Simulation summary

crystal  symmetry  system  theory  remark  result
AlGa<sub>2</sub>InSb<sub>4</sub>  #82  neutral In vacancy (VIn), 32-atom cell, from the pure elements  HSE06 hybrid DFT  doubtful: it includes the strain energy of another functional's geometry  formation energy 3.15 eV
IrO<sub>6</sub>Sc<sub>3</sub>  #148  Ca at the Sc position (CaSc), 1 in 12  HSE06 hybrid DFT  doubtful: it includes the strain energy of another functional's geometry  energy of substitution 2.95 eV
CaLa<sub>2</sub>Te<sub>3</sub>  #164  (10-10) surface plane, 15.5 Å film  HSE06 hybrid DFT  doubtful: it includes the strain energy of another functional's geometry  γ<sub>surf</sub> 0.91 J/m^2
PtCu6  R-3  (10-11) surface, 12.9 Å film  HSEsol  -  electronic density of states near the Fermi level (within about 0.2 eV) 0.247 states/eV per atom